Computed values

Calculations on perovskite SrZrO3 with 1 Ga for Zr and 1 interstitial H in 8 formula units (lowest arrangement found, stress-free, space group P1, pseudocubic axes a ≤ b ≤ c, single domain at 0 K and fixed strain) with LDA (remark: the same calculation in r2SCAN+rVV10 missed its lab check; the cell is polar, so this may be a frozen ferroelectric's response) yield an orientationally averaged static dielectric constant of 31.1, a zero-frequency relative permittivity along a of 28.7, a static dielectric constant along b of 29.7 and a static dielectric tensor component εcc of 34.9.
With r2SCAN+rVV10, we obtain for vacancy-compensated Al-doped Pca2₁ Hf0.25Zr0.75O2, Al on 12.5% of cation sites and vacancies on 3.12% of O sites (zero external stress, random alloy modelled by one Zr21Hf7Al4O62 SQS) (remark: a more distorted form of the stress-free polar phase is lower) a ⟨ε^S⟩, static relative permittivity of 29.2, a long-axis (a) static dielectric constant, strain-clamped of 20.8, a strain-clamped static dielectric constant εbb of 26.9 and an εc at fixed strain (static, polar axis) of 39.8.
Calculations on tetragonal (P42/nmc) Hf0.75Zr0.25O2 with Ca on 6.25% of the cation sites and compensating vacancies on 3.12% of the O sites (stress-free, one quasi-random Hf23Zr7Ca2O62 cell) with PBEsol (remark: the same calculation in r2SCAN+rVV10 missed its lab check; the tetragonal cell is distorted, and is tetragonal only on average; linear only in small fields) yield a ⟨ε^S⟩, static relative permittivity of 32.6, an ε_min^S (static, smallest principal value) of 27.0, an intermediate principal component of the static permittivity tensor (clamped) of 30.9 and a largest principal static dielectric constant at fixed strain of 39.8.
Calculations on m-phase HfO2 (P21/c) containing barium at 6.25% and tantalum at 12.5% of all cations (zero external stress, random alloy modelled by one Hf26Ta4Ba2O64 SQS) with HSE06 yield a ⟨ε^S⟩, static relative permittivity of 20.3, an ε_min^S (static, smallest principal value) of 16.0, an intermediate principal component of the static permittivity tensor (clamped) of 20.9 and a largest principal static dielectric constant at fixed strain of 24.0.
With LDA, we obtain for polar orthorhombic (Pca21) HfO2 with Sr on 3.12% of the cation sites and W on 3.12% of the cation sites (stress-free, one quasi-random Hf30SrWO64 cell) a ⟨ε^S⟩, static relative permittivity of 22.1, a long-axis (a) static dielectric constant, strain-clamped of 19.9, a strain-clamped static dielectric constant εbb of 24.4 and an εc at fixed strain (static, polar axis) of 22.0.
With r2SCAN, we obtain for tetragonal P42/nmc ZrO2 with Y substituting 3.12% of the cation sites and H substituting 1.56% of the anion sites (zero external stress, random alloy modelled by one Zr31YO63H SQS) (remark: the same calculation in r2SCAN+rVV10 missed its lab check) a ⟨ε^S⟩, static relative permittivity of 55.6, an ε_min^S (static, smallest principal value) of 18.4, an intermediate principal component of the static permittivity tensor (clamped) of 73.6 and a largest principal static dielectric constant at fixed strain of 74.7.
With r2SCAN, we obtain for Ga/V co-doped tetragonal HfO2 (P42/nmc) with 9.38% Ga and 9.38% V on the cation sites (zero external stress, random alloy modelled by one Hf26Ga3V3O64 SQS) (remark: the same calculation in r2SCAN+rVV10 missed its lab check; the tetragonal cell is distorted, and is tetragonal only on average) a ⟨ε^S⟩, static relative permittivity of 27.5, an ε_min^S (static, smallest principal value) of 17.6, an intermediate principal component of the static permittivity tensor (clamped) of 27.6 and a largest principal static dielectric constant at fixed strain of 37.2.
With PBEsol, we obtain for monoclinic (P21/c) ZrO2 with Se on 3.12% of the anion sites (σ = 0, Zr32O62Se2 supercell) a ⟨ε^S⟩, static relative permittivity of 22.8, an ε_min^S (static, smallest principal value) of 18.4, an intermediate principal component of the static permittivity tensor (clamped) of 23.3 and a largest principal static dielectric constant at fixed strain of 26.7.